a-InGaZnO4 (cooling rate 270 K/ps), O atom (bonded to 1 In, 1 Ga and 2 Zn; 4.00 Å from the defect) at interstitial H (charge -1; as a hydroxyl; nearest metals Zn at 2.5 Å, Ga at 2.6 Å, Zn at 2.6 Å, Ga at 2.8 Å and In at 2.8 Å) | DFT (r2SCAN) (remark: not checked against measurements; a learned potential made the glass; it may ionize in a larger cell; metals trap two of the electrons, and in HSE06 such forms are almost never as stable as charge +1; without the cell's charged background, about 0.2 eV higher per unit of positive charge; with the core hole its sign may differ) | O 1s BE shift (initial state only) vs. mean O BE of the defect-free film: 0.15 eV | initial-state O 1s core-level binding energy shift relative to the same atom in the defect-free structure: 0.26 eV